Simulation summary

Q: What does LDA (VWN) give for GaBP2 in P-4m2 (remark: doubtful: it includes the strain energy of another functional's geometry)?
A: The energy of mixing from BP and GaP in the F-43m structure is 218.9 meV/atom.